Simulation summary

With RPBE, we obtain for Ge diffusion along the [1-210] symmetric tilt boundary with a (10-12) boundary plane in hcp Ru (remark: the same calculation in r2SCAN missed its lab check; may depend on the cell's width) an activation energy difference relative to bulk diffusion, along the easiest direction of -1.00 eV and a ΔQ + E_seg for the direction of lowest activation energy, with ΔQ = Q_gb − Q_bulk of -1.75 eV.